Simulation summary

Y2PtAl6 in P-3m1
functional: r2SCAN
Pt-site Vzz: -1.11 ×10²¹ V/m²
η of the EFG at Pt: 0.00

Ba2Mg3F10 in C2/m, hole-type charge carriers
functional: HSE06 + spin-orbit coupling
remark: The holes are so heavy that they may hop rather than move in bands, which the calculation assumes
largest ratio of power factor to scattering time at 600 K: 3.3 ×10¹⁰ W/(m K² s)
largest ratio of power factor to scattering time at 900 K: 3.8 ×10¹⁰ W/(m K² s)

Ru2CrGa in Fm-3m
functional: r²SCAN + spin-orbit coupling
Cr orbital moment for magnetization along the c axis: 0.003 μ_B
local orbital moment on Cr for spin quantisation along the a axis: -0.004 μ_B

La5Ni2Bi in I4/mcm
functional: r2SCAN
Ni-site Vzz: 1.10 ×10²¹ V/m²
η of the EFG at Ni: 0.88
abs(CQ) for Ni: 4.32 MHz
highest ν_NQR(Ni): 2.42 MHz
Bi-site Vzz: -2.64 ×10²¹ V/m²
η of the EFG at Bi: 0.00